DFT results

crystal, symmetry, method, result
HfTi3C2As2, P3m1, DFT (PBEsol), density of states within about 0.2 eV of the Fermi level 0.601 states/eV per atom; shear modulus (Hill average) 83.86 GPa; Young's modulus (Hill average) 217.8 GPa; elastic constant C11 240.8 GPa; elastic constant C12 151.7 GPa; elastic constant C13 132.2 GPa
Ir2PtCuAl4, C222, HSE12s, density of states within about 0.2 eV of the Fermi level 0.242 states/eV per atom